Simulation summary

columbite-type MgV₂O₆, Va_V / r2SCAN with HSE06 band edges / transition level above valence band (+1/0): 0.82 eV / transition level below conduction band (+1/0): 2.74 eV / transition level above valence band (0/-1): 2.09 eV / transition level below conduction band (0/-1): 1.47 eV / transition level above valence band (-1/-2): 2.30 eV / transition level below conduction band (-1/-2): 1.26 eV
Hf0.938Mo0.062O2 (P21/c), random alloy / r²SCAN / mean nearest neighbour distances (Hf–O): 2.14 Å / mean nearest neighbour distances (Mo–O): 2.11 Å
Ag₂Te₃S (Cc, #9), (100) surface, Te₂S-terminated, with AgTe beneath / r2SCAN+rVV10 / work function: 5.12 eV
In6MoO12 (R-3), In vacancy, in the growth that favours it most / r2SCAN with HSE06 band edges (remark: further charges may be stable) / formation energy with Fermi level at valence band top (charge +2): 1.01 eV / formation energy with Fermi level at valence band top (charge +1): 2.90 eV / formation energy with Fermi level at valence band top (charge 0): 4.77 eV / formation energy with Fermi level at valence band top (charge -1): 6.87 eV / formation energy with Fermi level at valence band top (charge -3): 9.88 eV